Calculated properties

Formula & System & Theory & ¹⁷O Fermi contact term [MHz] & ¹⁷O anisotropic hfi parameter (A∥ − a)/2 [MHz] & eQV_zz/h at the ¹⁷O nucleus [MHz] & net unpaired spin inside the atomic Voronoi polyhedron [electrons] \\
\hline
monoclinic gallium sesquioxide & (Li$_{\mathrm{Ga}}$–Fe$_{\mathrm{Ga}}$) defect complex, charge -2, spin 5/2, on the Ga site with 6 O at a mean 2.00 Å and the Ga site with 6 O at a mean 2.00 Å, about C1 symmetry, nucleus: O with 3 Ga at 1.85 to 2.11 Å and 1 Fe at 2.08 Å, 2.08 Å from the atom with the most spin & DD-PBE0 on HSE06 geometries & -9.88 & -2.88 & -2.99 & 0.078 \\